First-principles data

AuCO3 (R-3c) by r2SCAN meta-GGA → crystallographic density D_x 7.260 g/cm³, average nearest-neighbor distance ⟨d_NN⟩ 1.498 angstrom, a-axis lattice constant 4.988 angstrom, c 16.37 angstrom, mean Au–neighbor distance (6 nearest neighbors) 2.319 angstrom
CoPtNi (P-6m2) by MACE-MPA-0 (machine-learned potential) → C44 57.42 GPa, Poisson's ratio ν_H in the Hill approximation 0.326, isotropic aggregate V_P 4.915 km s⁻¹, transverse acoustic velocity v_T in polycrystalline form 2.496 km s⁻¹, Debye temperature from elastic wave velocities 356.5 K
ordered Ba₀.₅Sr₀.₅CdBiH (P4mm), 1 + 1 superlattice by DFT (PBEsol) (remark: doubtful) → extinction coefficient k at 589 nm 1.875
CdHgAs2P2 (C222), 2 + 2 superlattice by PET-OMAD-S (machine-learned potential) → V/N 23.4 Å³ per atom